Within binary-encounter-Bethe (BEB) theory on G0W0 levels//ωB97X-D3(BJ), gaseous SiCl(OMe)2 (name: chlorodimethoxosilicon) (remark: not checked against measurements) is found to have a k_ion (Maxwellian electrons, k_BT = 2 eV) of 3.4e-16 m³/s, a k_ion (Maxwellian electrons, k_BT = 3 eV) of 2.8e-15 m³/s, a k_ion (Maxwellian electrons, k_BT = 5 eV) of 1.9e-14 m³/s and a k_ion (Maxwellian electrons, k_BT = 10 eV) of 1e-13 m³/s. Within binary-encounter-Bethe (BEB) theory on G0W0 levels//ωB97X-D3(BJ), gaseous CHI (name: iodomethylene) (remark: not checked against measurements; a ground state's spin is unsure) is found to have a k_ion (Maxwellian electrons, k_BT = 2 eV) of 3.7e-16 m³/s, a k_ion (Maxwellian electrons, k_BT = 3 eV) of 2.6e-15 m³/s, a k_ion (Maxwellian electrons, k_BT = 5 eV) of 1.5e-14 m³/s and a k_ion (Maxwellian electrons, k_BT = 10 eV) of 6.7e-14 m³/s. Within binary-encounter-Bethe (BEB) theory on G0W0 levels//ωB97X-D3(BJ), gaseous RhCp(CO)(PH3) (name: carbonyl(cyclopentadienyl)(phosphine)rhodium) (remark: not checked against measurements) is found to have a k_ion (Maxwellian electrons, k_BT = 2 eV) of 1.7e-15 m³/s, a k_ion (Maxwellian electrons, k_BT = 3 eV) of 9.6e-15 m³/s, a k_ion (Maxwellian electrons, k_BT = 5 eV) of 4.8e-14 m³/s and a k_ion (Maxwellian electrons, k_BT = 10 eV) of 2.1e-13 m³/s. Within binary-encounter-Bethe (BEB) theory on G0W0 levels//ωB97X-D3(BJ), gaseous SeCl(OEt) (name: chloro(ethoxo)selenium) (remark: not checked against measurements) is found to have a k_ion (Maxwellian electrons, k_BT = 2 eV) of 4.3e-16 m³/s, a k_ion (Maxwellian electrons, k_BT = 3 eV) of 3.3e-15 m³/s, a k_ion (Maxwellian electrons, k_BT = 5 eV) of 2.1e-14 m³/s and a k_ion (Maxwellian electrons, k_BT = 10 eV) of 1.1e-13 m³/s. gaseous GeH2Me2 (name: dimethylgermane) was studied in binary-encounter-Bethe (BEB) theory on G0W0 levels//ωB97X-D3(BJ) (remark: not checked against measurements), where its k_ion (Maxwellian electrons, k_BT = 2 eV) equals 2.1e-16 m³/s, its k_ion (Maxwellian electrons, k_BT = 3 eV) equals 2e-15 m³/s, its k_ion (Maxwellian electrons, k_BT = 5 eV) equals 1.5e-14 m³/s and its k_ion (Maxwellian electrons, k_BT = 10 eV) equals 7.8e-14 m³/s. gaseous YH(NEtMe)2 (name: bis(ethylmethylamido)hydridoyttrium) was studied in binary-encounter-Bethe (BEB) theory on Hartree-Fock orbitals with an ωB97M-V threshold (remark: not checked against measurements), where its k_ion (Maxwellian electrons, k_BT = 2 eV) equals 1.1e-15 m³/s, its k_ion (Maxwellian electrons, k_BT = 3 eV) equals 6.9e-15 m³/s, its k_ion (Maxwellian electrons, k_BT = 5 eV) equals 3.9e-14 m³/s and its k_ion (Maxwellian electrons, k_BT = 10 eV) equals 1.9e-13 m³/s. gaseous CoCl2(OH) (name: dichloro(hydroxo)cobalt) was studied in binary-encounter-Bethe (BEB) theory on G0W0 levels//ωB97X-D3(BJ) (remark: not checked against measurements), where its k_ion (Maxwellian electrons, k_BT = 2 eV) equals 1.7e-16 m³/s, its k_ion (Maxwellian electrons, k_BT = 3 eV) equals 1.7e-15 m³/s, its k_ion (Maxwellian electrons, k_BT = 5 eV) equals 1.3e-14 m³/s and its k_ion (Maxwellian electrons, k_BT = 10 eV) equals 7.3e-14 m³/s. gaseous SeH(NEt2) (name: (diethylamido)hydridoselenium) was studied in binary-encounter-Bethe (BEB) theory on Hartree-Fock orbitals with an ωB97M-V threshold (remark: not checked against measurements), where its k_ion (Maxwellian electrons, k_BT = 2 eV) equals 5.9e-16 m³/s, its k_ion (Maxwellian electrons, k_BT = 3 eV) equals 4.2e-15 m³/s, its k_ion (Maxwellian electrons, k_BT = 5 eV) equals 2.5e-14 m³/s and its k_ion (Maxwellian electrons, k_BT = 10 eV) equals 1.2e-13 m³/s.